First-principles data

| crystal | space group | functional | transverse speed of sound in a polycrystal [km/s] | elastic Debye temperature [K] |
|---|---|---|---|---|
| Si<sub>2</sub>P<sub>2</sub>O | Cmc2<sub>1</sub>, #36 | PBEsol | 3.853 | 479.2 |